Simulation summary

Crystal & Symmetry & Case & Functional & Result \\
\hline
trigonal AgCo & No. 156 & -1% biaxial strain in the (0001) plane & DFT-PBEsol & lattice constant a 2.654 Å; lattice constant c 8.861 Å; density 10.25 g/cm³; mean distance to the nearest neighbour 2.511 Å; shortest distance from Ag to its first shell of neighbours 2.654 Å; longest distance from Ag to its first shell of neighbours 2.940 Å \\
trigonal Au$_3$CsS$_2$ & No. 164 & - & MACE-MPA-0 (machine-learned potential) & formation energy -0.51 eV/atom \\